Calculated properties

Formula; Case; Method; Remark; Reaction energy with each species adsorbed separately [eV]
surface reaction HCOOH* → CHOH* + O* over Ir(211) in the presence of 1.6 adsorbed acac groups per nm²; 1.82 nm² cell, acac: acetylacetonate; rev-vdW-DF2; "not checked against measurements; the layer rearranges into a lower form than its reference; the layer has a lower arrangement that the search missed; the search may have missed a lower arrangement of the layer"; -0.67
Ti(CH3)Cl3(ads) → TiCl3(ads) + CH3(ads) on Al3Ti(110) with Al termination; -; r²SCAN+rVV10//rev-vdW-DF2; "this method puts whole depositions too far uphill; may include the slab's own magnetism"; 0.35